| crystal | case | method | remark | result |
|---|---|---|---|---|
| S in place of Si at the interface of CoSi2(111) on Si(111), type B | 1.95×10¹⁴ per cm² | DFT (r2SCAN) | the contact is strongly strained; a lone dopant may differ; an idealized interface; this method failed its lab check | relative energy when substituting for Si in the bulk-like region of Si (main interface site = 0) 1.59 eV; substitutional dopant energy in the sixth silicon atomic layer from the interface, referenced to the primary interface site 1.91 eV; energy difference ΔE (substitutional site in the 3rd Si atomic plane minus main interfacial site) 1.76 eV; site energy when replacing a host atom in the second silicon atomic layer, with the main interface site taken as zero 0.00 eV; energy of the substitutional solute in the first atomic layer on the Si side, relative to the primary interface site 1.35 eV; ΔE vs. main interface site (Si site, CoSi₂ atomic layer 1) 1.12 eV |
| Ni(001) on Pt2Si(112) (ThH2 structure) | - | r2SCAN+rVV10 | this method failed its lab check | interface separation energy 3.78 J/m^2; adhesion energy Wad (capped at twice the metal's surface energy) 3.78 J/m^2; contact angle θ 73 degrees |
| I4/mcm Co2B(211) on P63/mmc MoS2(0001) | - | r2SCAN+rVV10 | this method failed a lab check: work of separation | work of separation per unit area 0.93 J/m^2 |
| Pt(001) on HfO2(210) (polar orthorhombic hafnia structure) | - | r2SCAN+rVV10 | - | interfacial distance 1.97 Å |
| Hf₂Si(101) (I4/mcm) on a SrMg₂Sb₂(0001) (P-3m1) substrate | - | r2SCAN+rVV10 | - | shortest interfacial contact distance 2.61 Å; interface dipole potential 0.22 eV |
| SrBi₂O₄(100) (C2/m)/B₆P(10-11) (R-3m) interface | - | r2SCAN+rVV10 with HSE06 band edges | - | valence band offset Ev(SrBi₂O₄) − Ev(B₆P) -1.17 eV; conduction band offset Ec(SrBi₂O₄) − Ec(B₆P) -0.84 eV |
| PtS2 on MoS2 | - | r2SCAN+rVV10 with HSE06 band edges | - | conduction band offset Ec(PtS₂) − Ec(MoS₂) -0.099 eV |
| single-layer WSe₂/Ta₀.₈Hf₀.₂O₂.₄ interface | - | r2SCAN with hybrid band edges | a learned potential made the glass; this method failed its lab check | conduction band offset Ec(Ta₀.₈Hf₀.₂O₂.₄) − Ec(WSe₂) 0.631 eV; valence band offset Ev(WSe₂) − Ev(Ta₀.₈Hf₀.₂O₂.₄) 3.361 eV |
| In substituting for Si at the NiSi(100)/Si(111) interface | 1.3×10¹⁴ per cm² | DFT (r2SCAN) | the contact is strongly strained; an idealized interface; this method failed its lab check | relative energy when substituting for Si in the bulk-like region of Si (main interface site = 0) 1.17 eV; substitutional dopant energy in the sixth silicon atomic layer from the interface, referenced to the primary interface site 0.95 eV; energy difference ΔE (substitutional site in the 3rd Si atomic plane minus main interfacial site) 0.51 eV; site energy when replacing a host atom in the second silicon atomic layer, with the main interface site taken as zero 0.04 eV; energy of the substitutional solute in the first atomic layer on the Si side, relative to the primary interface site 0.13 eV; dopant energy on the Si lattice site in the second NiSi atomic layer from the interface, relative to the primary interface site 0.00 eV |
| 4H-SiC/Ba₀.₅Zr₀.₅O₁.₂₉N₀.₁₄ interface | - | r2SCAN with hybrid band edges | a learned potential made the glass | valence band offset Ev(4H-SiC) − Ev(Ba₀.₅Zr₀.₅O₁.₂₉N₀.₁₄) 1.031 eV |
| Al₀.₈₁₂₅Ga₀.₁₈₇₅As₀.₄₃₇₅Sb₀.₅₆₂₅/AlAs₁₋ₓSbₓ (x = 0.375) heterojunction (substrate: InP(001)) | - | HSE06 with spin–orbit coupling | - | conduction band offset Ec(AlAs₀.₆₂₅Sb₀.₃₇₅) − Ec(Al₀.₈₁₂₅Ga₀.₁₈₇₅As₀.₄₃₇₅Sb₀.₅₆₂₅) -0.191 eV; valence band offset Ev(Al₀.₈₁₂₅Ga₀.₁₈₇₅As₀.₄₃₇₅Sb₀.₅₆₂₅) − Ev(AlAs₀.₆₂₅Sb₀.₃₇₅) 0.226 eV; calculated bandgap of Al₀.₈₁₂₅Ga₀.₁₈₇₅As₀.₄₃₇₅Sb₀.₅₆₂₅ 1.488 eV; calculated bandgap of AlAs₀.₆₂₅Sb₀.₃₇₅ 1.523 eV |
| Be/H-terminated diamond(110) interface | - | r2SCAN with HSE06 band edges | this method failed its lab check | Schottky barrier to the conduction band 4.88 eV; Schottky barrier to the valence band 0.42 eV |
| WSi₂(001) (I4/mmm) on a HgCdTe₂(001) (P-4m2) [zincblende (100)] substrate | - | r2SCAN+rVV10 | this method failed a lab check: work of separation | work of separation per unit area 0.88 J/m^2 |
| Pt(111) on Ta2O5(110) (B-type pentoxide structure) | - | r2SCAN+rVV10 | - | interfacial distance 2.14 Å |
| FeNi₃(100) (Pm-3m) on an InNbO₄(010) (P2/c) substrate | - | r2SCAN+rVV10 with HSE06 band edges | this method failed a lab check: a barrier's change between two metals on one substrate | Schottky barrier to the conduction band 1.13 eV; Schottky barrier to the valence band 3.74 eV |
| YB₄(100) (P4/mbm) on a Bi₂O₂S(021) (Pnnm) substrate | - | r2SCAN+rVV10 | this method failed a lab check: work of separation | work of separation per unit area 2.32 J/m^2 |